DFT results

According to GGA-PBE, a (010)-oriented surface of orthorhombic Al$_{3}$P$_{2}$As (Imm2, orthorhombic) (5.9 Å thick) has a surface energy of 0.9 J/m2.
At the PET-MAD-S 1.6 (machine-learned potential) level, a (11$\bar{2}$0)-oriented surface of trigonal HfZrCN (P3m1, trigonal) (6.4 Å thick) shows a surface energy of 2.9 J/m2.